{"compound": "InGaZnO4 in the amorphous state", "system": "O atom (bonded to 1 In, 1 Ga and 1 Zn; 2.82 Å from the defect) at an O vacancy (charge 0; the missing O was bonded to 1 In, 1 Ga and 1 Zn; nearest metals In at 1.6 Å, Ga at 1.6 Å, Zn at 2.7 Å, Zn at 3.1 Å and Ga at 3.4 Å)", "method": "LAK on r2SCAN geometries", "remark": "such values missed their lab check; a learned potential made the glass", "oxygen-17 quadrupolar coupling C_Q [MHz]": 4.52}
{"compound": "H interstitial in amorphous In-Ga-Zn-O (In:Ga:Zn = 10:1:1)", "system": "q = +1, hydroxyl site: O coordinated by In (2.08 Å), In (2.13 Å), next O 1.91 Å away from H", "method": "r2SCAN meta-GGA", "remark": "a learned potential made the glass; this method's wavenumbers just missed their lab check", "harmonic O–H bond-stretching wavenumber [cm^-1]": 3635, "r(O–H) [Å]": 0.970, "q_Bader(H) [e]": 0.61}